DFT results

With GGA-PBE, we obtain for NaSnSbS3 (space group P3m1, trigonal) an atomic volume of 24.2 Å³/atom.
With r2SCAN+rVV10, we obtain for K2CuBi intermetallic (space group Cmcm, orthorhombic) a density ρ of 4.39 g/cc, an energy relative to the most stable decomposition products of 85 meV atom⁻¹ and an atomisation energy per atom of 2.42 eV per atom.